Simulation summary

## amorphous gallium zinc oxide with an atomic Ga:Zn ratio of 1:1, Zn atom (bonded to 4 O; 3.64 Å from the defect) at interstitial H (charge +1; as a hydroxyl; nearest metals Ga at 2.4 Å, Ga at 2.4 Å, Zn at 2.5 Å, Zn at 2.6 Å and Zn at 2.9 Å)
HSE06 on r2SCAN geometries results
remark: such values missed their lab check; a learned potential made the glass
⁶⁷Zn NQCC (C_Q): 33.4 MHz

## amorphous In-Zn oxide (In:Zn = 1:5), Zn atom (bonded to 4 O; 2.87 Å from the defect) at interstitial H (charge -1; as H on metal; nearest metals Zn at 1.6 Å, Zn at 1.6 Å, Zn at 2.6 Å, Zn at 2.7 Å and Zn at 2.9 Å)
LAK on r2SCAN geometries results
remark: such values missed their lab check; a learned potential made the glass; the structure isn't a minimum in HSE06; usually not the lowest form at this charge; includes a lasting rearrangement of the glass
⁶⁷Zn NQCC (C_Q): 11.9 MHz

## amorphous gallium zinc oxide with an atomic Ga:Zn ratio of 1:5, Zn atom (bonded to 4 O; 3.60 Å from the defect) at an O vacancy holding one H (charge -1; as H on metal; the missing O was bonded to 4 Zn; nearest metals Zn at 1.6 Å, Zn at 1.7 Å, Zn at 1.7 Å, Zn at 2.2 Å and Zn at 3.5 Å)
DFT-r2SCAN results
remark: such values missed their lab check; a learned potential made the glass; metals trap two of the electrons, and in HSE06 such forms are almost never as stable as charge +1
⁶⁷Zn NQCC (C_Q): -13.9 MHz
quadrupole asymmetry parameter η: 0.82

## amorphous In-Ga-Zn oxide (In:Ga:Zn = 1:1:4), Zn atom (bonded to 5 O at 1.91 to 2.46 Å), defect-free, quenched sample 6
DFT-r2SCAN results
remark: such values missed their lab check; a learned potential made the glass
⁶⁷Zn NQCC (C_Q): 21.1 MHz
quadrupole asymmetry parameter η: 0.58

## amorphous indium zinc oxide with an atomic In:Zn ratio of 1:2, Zn atom (with a share of the trapped electrons; neighbours O at 1.96, 2.04 and 2.17 Å; nearest metal Zn at 2.48 Å; 4.04 Å from the defect) at interstitial H (charge -1; as a hydroxyl; nearest metals Zn at 2.5 Å, Zn at 2.6 Å, Zn at 2.6 Å, In at 2.7 Å and In at 2.7 Å)
DFT-r2SCAN results
remark: such values missed their lab check; a learned potential made the glass; it may ionize in a larger cell; metals trap two of the electrons, and in HSE06 such forms are almost never as stable as charge +1; includes a lasting rearrangement of the glass
⁶⁷Zn NQCC (C_Q): 24.0 MHz
quadrupole asymmetry parameter η: 0.65

## amorphous indium zinc oxide with an atomic In:Zn ratio of 1:3, Zn atom (bonded to 5 O; 3.17 Å from the defect) at an O vacancy holding one H (charge +1; as H on metal; the missing O was bonded to 1 In and 3 Zn; nearest metals Zn at 1.7 Å, Zn at 2.2 Å, In at 2.2 Å, Zn at 2.5 Å and Zn at 3.2 Å)
HSE06 on r2SCAN geometries results
remark: such values missed their lab check; a learned potential made the glass
⁶⁷Zn NQCC (C_Q): 16.9 MHz

## amorphous indium gallium zinc oxide with an atomic ratio of In:Ga:Zn = 2:1:3, Zn atom (bonded to 4 O; 3.03 Å from the defect) at interstitial H (charge +1; as a hydroxyl; nearest metals In at 2.5 Å, In at 2.6 Å, Ga at 2.6 Å, Zn at 2.7 Å and In at 2.7 Å)
HSE06 on r2SCAN geometries results
remark: such values missed their lab check; a learned potential made the glass
⁶⁷Zn NQCC (C_Q): 20.2 MHz

## amorphous indium gallium zinc oxide with an atomic ratio of In:Ga:Zn = 1:3:6, Zn atom (bonded to 4 O; 3.50 Å from the defect) at an O vacancy (charge 0; the missing O was bonded to 1 Ga and 3 Zn; nearest metals Zn at 1.4 Å, Ga at 1.6 Å, Zn at 2.4 Å, Zn at 2.6 Å and Zn at 3.3 Å)
HSE06 on r2SCAN geometries results
remark: such values missed their lab check; a learned potential made the glass; includes a lasting rearrangement of the glass
⁶⁷Zn NQCC (C_Q): 17.8 MHz

## amorphous gallium zinc oxide with an atomic Ga:Zn ratio of 1:2, Zn atom (bonded to 3 O at 1.83 to 1.94 Å), defect-free, quenched sample 4
DFT-r2SCAN results
remark: such values missed their lab check; a learned potential made the glass
⁶⁷Zn NQCC (C_Q): 53.3 MHz
quadrupole asymmetry parameter η: 0.44

## amorphous indium gallium zinc oxide with an atomic ratio of In:Ga:Zn = 5:1:6, Zn atom (bonded to 4 O; 3.98 Å from the defect) at interstitial H (charge -1; as a hydroxyl; nearest metals Zn at 2.4 Å, Zn at 2.4 Å, Zn at 2.4 Å, Ga at 2.6 Å and In at 2.7 Å)
HSE06 on r2SCAN geometries results
remark: such values missed their lab check; a learned potential made the glass; it may ionize in a larger cell; metals trap two of the electrons, and in HSE06 such forms are almost never as stable as charge +1; includes a lasting rearrangement of the glass
⁶⁷Zn NQCC (C_Q): -17.9 MHz